Relaxed structures from a DFT study of interstitial Ni at the Ga core of the Lomer edge dislocation in GaAs (F-43m)

They can include metastable forms and reference structures, such as a clean host or a free molecule. Learned potentials proposed many of the starting structures, and made any amorphous part.

The defect in the dipole's cell (As280Ga280Ni, charge +1, net moment 1 μB), relaxed in r2SCAN:
561
Lattice="19.9079 -20.1493 -2.0116 19.9108 20.1493 1.9971 0 0 16.0337" pbc="T T T"
Ga 19.921 -18.005 -0.007
As 22.008 -16.559 -0.01
As 18.054 -16.507 -0.008
Ga 24.43 -12.282 -0.011
Ga 20.436 -12.245 -0.008
Ga 16.542 -12.136 -0.006
Ga 12.63 -11.973 -0.005
As 26.515 -10.893 -0.011
As 22.452 -10.813 -0.01
As 10.616 -10.666 -0.004
As 14.636 -10.67 -0.006
As 18.529 -10.748 -0.007
Ga 8.633 -6.672 -0.003
Ga 12.603 -6.669 -0.006
Ga 16.503 -6.557 -0.007
Ga 20.376 -6.477 -0.008
Ga 24.384 -6.474 -0.009
Ga 28.47 -6.385 -0.01
Ga 32.576 -6.385 -0.009
As 10.615 -5.357 -0.004
As 6.727 -5.217 -0.003
As 14.505 -5.215 -0.006
As 18.364 -5.037 -0.007
As 22.327 -5.031 -0.008
As 26.362 -4.98 -0.01
As 34.685 -4.981 -0.011
As 30.523 -4.861 -0.01
Ga 9.415 -1.197 -0.01
Ga 11.88 -1.208 -0.009
Ga 5.321 -0.946 -0.001
Ga 1.479 -0.759 -0.001
Ga 15.726 -0.832 -0.003
Ga 19.718 -0.747 -0.006
Ga 23.743 -0.701 -0.008
Ga 37.293 -0.705 -0.013
Ga 27.826 -0.622 -0.009
Ga 33.218 -0.624 -0.012
As 10.724 3.071 1.882
As 19.537 -19.405 1.998
Ga 18.282 -15.092 1.997
Ga 22.244 -15.139 1.997
As 20.319 -13.668 1.996
As 24.337 -13.74 1.991
As 16.47 -13.512 1.998
Ga 18.531 -9.355 1.997
Ga 22.457 -9.368 1.995
Ga 26.504 -9.402 1.994
Ga 10.617 -9.325 2.001
Ga 14.627 -9.325 1.998
As 8.607 -8.009 2.002
As 12.624 -8.007 2
As 16.578 -7.925 1.997
As 20.474 -7.9 1.996
As 24.469 -7.936 1.995
As 28.513 -7.884 1.995
Ga 10.627 -4.022 1.994
Ga 6.854 -3.848 1.991
Ga 14.397 -3.85 1.993
Ga 18.177 -3.629 2
Ga 22.144 -3.6 1.997
Ga 26.228 -3.525 1.995
Ga 34.816 -3.527 1.995
Ga 30.522 -3.367 1.995
As 8.807 -2.488 1.994
As 12.44 -2.496 1.997
As 5.077 -2.254 2.042
As 16.131 -2.214 2.004
As 20.064 -2.151 1.999
As 24.07 -2.12 1.997
As 36.973 -2.122 1.993
As 28.228 -2.025 1.995
As 32.818 -2.027 1.994
Ga 8.024 1.862 1.969
Ga 13.124 1.922 1.978
Ga 4 2.096 2.012
Ga 17.219 2.097 1.998
Ga 21.212 2.145 1.997
Ga 25.139 2.206 1.997
Ga 35.908 2.206 1.99
Ga 28.792 2.685 1.994
Ga 32.254 2.683 1.993
As 6.17 3.474 1.996
As 15.048 3.475 1.999
As 19.126 3.588 1.999
As 23.082 3.641 1.998
As 26.773 3.939 1.995
As 34.274 3.938 1.992
As 30.524 4.282 1.993
Ga 8.605 7.709 1.993
Ga 12.659 7.743 2.021
Ga 16.724 7.87 2.005
Ga 20.712 7.904 1.999
Ga 24.601 8.013 1.997
Ga 28.514 8.176 1.995
As 10.621 9.236 2.003
As 14.649 9.279 2.011
As 18.697 9.34 2.002
As 22.617 9.403 1.997
As 26.507 9.478 1.996
Ga 24.64 13.589 1.996
Ga 16.755 13.675 2.001
Ga 20.758 13.663 1.998
As 18.811 15.116 1.999
As 22.77 15.1 1.996
Ga 19.937 -18.003 4.001
As 22.031 -16.564 3.999
As 18.064 -16.508 4.001
Ga 24.429 -12.286 3.997
Ga 20.435 -12.245 4
Ga 16.542 -12.135 4.003
Ga 12.63 -11.972 4.004
As 26.515 -10.899 3.995
As 22.452 -10.814 3.998
As 10.615 -10.665 4.005
As 14.635 -10.669 4.003
As 18.528 -10.748 4.001
Ga 8.635 -6.666 4.004
Ga 12.601 -6.661 4.001
Ga 16.5 -6.555 4
Ga 20.376 -6.477 4.001
Ga 24.385 -6.476 4
Ga 28.47 -6.387 4
Ga 32.575 -6.388 4
As 10.614 -5.347 4.002
As 6.734 -5.208 4
As 14.504 -5.21 4
As 18.364 -5.038 4.003
As 22.328 -5.032 4.001
As 26.362 -4.981 4
As 34.685 -4.982 3.999
As 30.523 -4.862 3.999
Ga 9.416 -1.224 4.005
Ga 11.85 -1.217 4.004
Ga 5.534 -0.814 4.013
Ga 15.699 -0.818 4.004
Ga 1.516 -0.749 4.009
Ga 19.71 -0.745 4.003
Ga 23.739 -0.701 4.001
Ga 37.306 -0.702 3.996
Ga 27.825 -0.622 3.999
Ga 33.223 -0.622 3.997
As 7.743 0.524 4.003
As 13.508 0.538 3.994
As 3.654 0.692 4.011
As 17.576 0.695 4.003
As 21.601 0.745 4.002
As 25.631 0.818 4.001
As 35.418 0.819 3.995
As 29.28 1.347 3.998
As 31.766 1.346 3.997
Ga 10.602 4.585 3.98
Ga 6.39 4.909 4.011
Ga 14.845 4.909 4.004
Ga 18.896 5.01 4.003
Ga 22.858 5.056 4.002
Ga 26.682 5.311 4
Ga 34.368 5.31 3.997
Ga 30.526 5.581 3.998
As 8.58 6.188 3.989
As 12.648 6.188 3.99
As 16.804 6.413 4.006
As 20.822 6.481 4.003
As 24.669 6.637 4.001
As 28.518 6.843 3.999
As 32.534 6.844 3.997
Ga 10.616 10.739 4.007
Ga 14.646 10.759 4.014
Ga 18.686 10.78 4.007
Ga 22.613 10.794 4.002
Ga 26.517 10.821 4
As 16.678 12.22 4.009
As 20.667 12.247 4.005
As 24.567 12.224 4
As 12.628 12.267 4.007
Ga 18.988 16.544 4.005
Ga 22.938 16.491 4.012
As 21.069 17.992 4.005
As 19.541 -19.405 6.004
Ga 18.283 -15.092 6.005
Ga 22.248 -15.139 6.002
As 20.321 -13.669 6.003
As 24.34 -13.741 6.001
As 16.471 -13.512 6.007
Ga 18.529 -9.353 6.004
Ga 22.456 -9.368 6.002
Ga 26.506 -9.409 6.003
Ga 10.617 -9.321 6.008
Ga 14.626 -9.322 6.006
As 8.608 -8.005 6.01
As 12.622 -8.002 6.007
As 16.576 -7.923 6.005
As 20.474 -7.9 6.005
As 24.471 -7.939 6.003
As 28.513 -7.889 6.003
Ga 10.621 -4.014 6.006
Ga 6.849 -3.852 6.008
Ga 14.394 -3.852 6.006
Ga 18.173 -3.624 6.006
Ga 22.142 -3.6 6.005
Ga 26.227 -3.524 6.003
Ga 34.819 -3.525 6.001
Ga 30.522 -3.366 6.002
As 8.794 -2.497 6.006
As 12.446 -2.5 6.006
As 5.114 -2.213 6.009
As 16.124 -2.211 6.007
As 20.062 -2.15 6.007
As 24.068 -2.12 6.005
As 36.98 -2.12 6
As 28.227 -2.025 6.003
As 32.821 -2.026 6.001
Ga 8.182 1.918 6.008
Ga 13.073 1.904 6.006
Ga 4.04 2.1 6.013
Ga 17.195 2.098 6.007
Ga 21.202 2.146 6.006
Ga 25.135 2.207 6.005
Ga 35.915 2.207 5.999
Ga 28.792 2.686 6.003
Ga 32.256 2.683 6.001
As 10.619 3.083 6.005
As 6.23 3.462 6.007
As 15.006 3.467 6.008
As 19.109 3.586 6.008
As 23.075 3.64 6.006
As 26.771 3.938 6.004
As 34.277 3.937 6.001
As 30.525 4.282 6.002
Ga 8.604 7.699 6.005
Ga 12.629 7.695 6.005
Ga 16.713 7.863 6.01
Ga 20.707 7.903 6.007
Ga 24.599 8.013 6.005
Ga 28.513 8.177 6.004
As 10.617 9.226 6.007
As 14.626 9.251 6.007
As 18.689 9.335 6.009
As 22.613 9.402 6.006
As 26.506 9.478 6.005
Ga 24.648 13.596 6.001
Ga 16.756 13.676 6.013
Ga 20.759 13.664 6.012
As 18.813 15.117 6.011
As 22.771 15.098 6.017
Ga 19.934 -18.004 8.008
As 22.028 -16.564 8.006
As 18.062 -16.509 8.008
Ga 24.427 -12.285 8.004
Ga 20.433 -12.244 8.007
Ga 16.54 -12.133 8.01
Ga 12.629 -11.97 8.012
As 26.515 -10.901 8.011
As 22.45 -10.813 8.006
As 10.615 -10.662 8.013
As 14.633 -10.667 8.011
As 18.526 -10.746 8.009
Ga 8.636 -6.663 8.014
Ga 12.601 -6.66 8.012
Ga 16.501 -6.555 8.011
Ga 20.374 -6.476 8.008
Ga 24.385 -6.475 8.006
Ga 28.47 -6.387 8.006
Ga 32.576 -6.387 8.005
As 10.616 -5.345 8.012
As 6.729 -5.212 8.013
As 14.506 -5.212 8.012
As 18.363 -5.036 8.01
As 22.327 -5.032 8.008
As 26.362 -4.981 8.007
As 34.686 -4.982 8.004
As 30.523 -4.862 8.005
Ga 9.406 -1.222 8.011
Ga 11.841 -1.226 8.012
Ga 5.543 -0.818 8.01
Ga 15.696 -0.821 8.011
Ga 1.525 -0.743 8.015
Ga 19.706 -0.744 8.01
Ga 23.737 -0.7 8.009
Ga 37.31 -0.701 8.003
Ga 27.824 -0.621 8.007
Ga 33.224 -0.622 8.005
As 7.741 0.53 8.007
As 13.498 0.529 8.014
As 3.663 0.693 8.013
As 17.569 0.696 8.011
As 21.597 0.746 8.01
As 25.629 0.818 8.009
As 35.42 0.819 8.003
As 29.28 1.347 8.007
As 31.766 1.346 8.005
Ga 10.616 4.62 8.018
Ga 6.396 4.909 8.011
Ga 14.839 4.905 8.014
Ga 18.892 5.01 8.012
Ga 22.856 5.056 8.01
Ga 26.682 5.311 8.008
Ga 34.368 5.31 8.005
Ga 30.526 5.581 8.006
As 8.581 6.197 8.014
As 12.652 6.196 8.017
As 16.799 6.409 8.013
As 20.819 6.48 8.011
As 24.668 6.637 8.009
As 28.518 6.843 8.008
As 32.534 6.844 8.005
Ga 10.615 10.729 8.016
Ga 14.634 10.739 8.015
Ga 18.683 10.777 8.013
Ga 22.615 10.796 8.008
Ga 26.518 10.824 8.008
As 16.669 12.21 8.013
As 20.665 12.244 8.013
As 24.568 12.227 8.006
As 12.625 12.26 8.014
Ga 22.971 16.525 8.009
Ga 18.999 16.55 8.011
As 21.081 17.999 8.011
As 19.531 -19.407 10.011
Ga 18.28 -15.092 10.012
Ga 22.24 -15.138 10.008
As 20.316 -13.667 10.01
As 24.332 -13.737 10.009
As 16.468 -13.511 10.014
Ga 18.529 -9.354 10.014
Ga 22.456 -9.368 10.01
Ga 26.503 -9.402 10.01
Ga 10.617 -9.321 10.018
Ga 14.625 -9.321 10.016
As 8.608 -8.004 10.018
As 12.622 -8.001 10.017
As 16.577 -7.923 10.015
As 20.474 -7.9 10.012
As 24.468 -7.936 10.011
As 28.513 -7.884 10.01
Ga 10.621 -4.014 10.019
Ga 6.847 -3.852 10.018
Ga 14.393 -3.85 10.016
Ga 18.173 -3.624 10.014
Ga 22.142 -3.6 10.012
Ga 26.228 -3.524 10.011
Ga 34.819 -3.526 10.008
Ga 30.522 -3.367 10.01
As 8.793 -2.497 10.014
As 12.444 -2.497 10.021
As 5.104 -2.222 10.006
As 16.124 -2.21 10.017
As 20.062 -2.15 10.014
As 24.068 -2.12 10.012
As 36.978 -2.121 10.006
As 28.227 -2.025 10.011
As 32.82 -2.027 10.008
Ga 8.172 1.917 10.008
Ga 13.074 1.901 10.023
Ga 4.034 2.098 10.014
Ga 17.196 2.098 10.016
Ga 21.203 2.146 10.014
Ga 25.135 2.207 10.013
Ga 35.913 2.207 10.007
Ga 28.791 2.685 10.011
Ga 32.256 2.683 10.009
As 10.615 3.077 10.028
As 6.224 3.462 10.012
As 15.006 3.466 10.02
As 19.109 3.586 10.015
As 23.075 3.64 10.014
As 26.771 3.938 10.011
As 34.277 3.937 10.009
As 30.525 4.281 10.01
Ga 8.604 7.694 10.027
Ga 12.629 7.693 10.029
Ga 16.713 7.863 10.016
Ga 20.709 7.904 10.014
Ga 24.6 8.014 10.013
Ga 28.513 8.178 10.011
As 10.616 9.223 10.024
As 14.625 9.25 10.022
As 18.689 9.333 10.015
As 22.616 9.404 10.013
As 26.506 9.479 10.012
Ga 24.646 13.594 10.012
Ga 16.757 13.676 10.013
Ga 20.766 13.672 10.012
As 18.815 15.118 10.013
As 22.78 15.11 10.009
Ga 19.911 -18.007 12.015
As 21.991 -16.557 12.014
As 18.048 -16.506 12.016
Ga 24.43 -12.282 12.014
Ga 20.435 -12.245 12.016
Ga 16.541 -12.135 12.018
Ga 12.63 -11.972 12.02
As 26.515 -10.893 12.015
As 22.451 -10.813 12.015
As 10.616 -10.665 12.021
As 14.635 -10.669 12.018
As 18.528 -10.748 12.017
Ga 8.633 -6.667 12.025
Ga 12.6 -6.66 12.023
Ga 16.5 -6.554 12.02
Ga 20.375 -6.477 12.016
Ga 24.384 -6.474 12.015
Ga 28.47 -6.385 12.015
Ga 32.577 -6.385 12.013
As 10.611 -5.346 12.023
As 6.732 -5.208 12.026
As 14.504 -5.209 12.022
As 18.364 -5.037 12.017
As 22.326 -5.031 12.016
As 26.362 -4.98 12.015
As 34.685 -4.981 12.012
As 30.523 -4.861 12.014
Ga 9.411 -1.221 12.018
Ga 11.848 -1.209 12.021
Ga 1.509 -0.751 12.02
Ga 5.513 -0.828 12
Ga 15.699 -0.817 12.019
Ga 19.71 -0.745 12.018
Ga 23.74 -0.701 12.017
Ga 37.303 -0.703 12.01
Ga 27.825 -0.622 12.015
Ga 33.222 -0.623 12.013
As 7.71 0.502 11.993
As 13.512 0.541 12.037
As 3.642 0.688 12.015
As 17.578 0.695 12.019
As 21.602 0.744 12.017
As 25.631 0.818 12.017
As 35.415 0.818 12.01
As 29.28 1.347 12.015
As 31.765 1.345 12.013
Ga 6.383 4.91 12.008
Ga 14.848 4.909 12.024
Ga 18.898 5.01 12.019
Ga 22.859 5.056 12.018
Ga 26.683 5.311 12.015
Ga 34.367 5.31 12.012
Ga 30.526 5.582 12.014
As 8.58 6.18 12.042
As 12.648 6.182 12.043
As 16.806 6.413 12.02
As 20.823 6.482 12.018
As 24.67 6.637 12.016
As 28.518 6.844 12.015
As 32.533 6.844 12.012
Ga 10.617 10.738 12.022
Ga 14.645 10.756 12.015
Ga 18.687 10.78 12.016
Ga 22.616 10.797 12.018
Ga 26.518 10.824 12.016
As 16.678 12.219 12.017
As 20.668 12.247 12.013
As 24.569 12.227 12.017
As 12.628 12.266 12.02
Ga 18.996 16.548 12.017
Ga 22.964 16.519 12.011
As 21.077 17.996 12.013
Ga 10.606 4.57 12.06
As 19.513 -19.404 14.022
Ga 18.282 -15.092 14.021
Ga 22.247 -15.138 14.02
As 20.32 -13.667 14.02
As 24.344 -13.736 14.018
As 16.471 -13.512 14.023
Ga 18.53 -9.355 14.022
Ga 22.456 -9.367 14.019
Ga 26.503 -9.4 14.019
Ga 10.617 -9.325 14.026
Ga 14.627 -9.326 14.023
As 8.607 -8.01 14.026
As 12.624 -8.007 14.023
As 16.578 -7.925 14.023
As 20.474 -7.899 14.021
As 24.468 -7.934 14.019
As 28.514 -7.883 14.019
Ga 10.624 -4.021 14.033
Ga 6.849 -3.85 14.036
Ga 14.397 -3.849 14.028
Ga 18.176 -3.628 14.02
Ga 22.143 -3.6 14.021
Ga 26.228 -3.524 14.02
Ga 34.815 -3.527 14.017
Ga 30.522 -3.367 14.019
As 8.8 -2.488 14.023
As 12.438 -2.498 14.022
As 5.075 -2.253 13.986
As 16.13 -2.213 14.021
As 20.064 -2.151 14.022
As 24.069 -2.12 14.021
As 36.973 -2.123 14.015
As 28.228 -2.025 14.02
As 32.818 -2.027 14.017
Ga 7.894 1.803 14.041
Ga 3.976 2.095 14.014
Ga 17.229 2.098 14.025
Ga 21.216 2.145 14.022
Ga 25.14 2.206 14.022
Ga 35.904 2.206 14.015
Ga 28.792 2.685 14.019
Ga 32.253 2.682 14.018
As 6.128 3.484 14.02
As 15.069 3.479 14.03
As 19.133 3.589 14.024
As 23.085 3.641 14.022
As 26.773 3.939 14.02
As 34.272 3.938 14.017
As 30.524 4.282 14.018
Ga 8.604 7.71 14.032
Ga 12.656 7.736 14.013
Ga 16.723 7.869 14.021
Ga 20.712 7.904 14.022
Ga 24.602 8.013 14.02
Ga 28.514 8.177 14.019
As 10.621 9.235 14.026
As 14.646 9.275 14.019
As 18.697 9.339 14.022
As 22.617 9.403 14.021
As 26.507 9.478 14.02
Ga 24.646 13.595 14.023
Ga 16.756 13.675 14.023
Ga 20.758 13.663 14.018
As 18.813 15.117 14.02
As 22.77 15.098 14.008
Ga 13.151 1.933 14.053
As 10.797 3.08 14.165
Ni 9.439 1.977 15.906
As 7.565 0.402 16.045
As 13.556 0.524 16.031
As 3.596 0.708 16.031
As 17.592 0.693 16.028
As 21.608 0.744 16.027
As 25.633 0.818 16.026
As 35.409 0.819 16.02
As 29.279 1.348 16.024
As 31.764 1.345 16.022
Ga 10.751 4.73 16.033
Ga 6.402 4.912 16.029
Ga 14.883 4.92 16.032
Ga 18.911 5.012 16.028
Ga 22.865 5.056 16.027
Ga 26.686 5.31 16.024
Ga 34.368 5.31 16.021
Ga 30.527 5.581 16.023
As 8.61 6.195 16.028
As 12.737 6.283 16.039
As 16.829 6.426 16.031
As 20.832 6.484 16.028
As 24.674 6.638 16.025
As 28.52 6.844 16.024
As 32.535 6.844 16.021
Ga 10.619 10.741 16.031
Ga 14.644 10.756 16.03
Ga 18.686 10.78 16.028
Ga 22.613 10.794 16.026
Ga 26.516 10.821 16.025
As 16.677 12.218 16.029
As 20.667 12.247 16.025
As 24.566 12.224 16.025
As 12.629 12.268 16.03
Ga 18.988 16.544 16.026
Ga 22.936 16.492 16.015
As 21.067 17.991 16.022
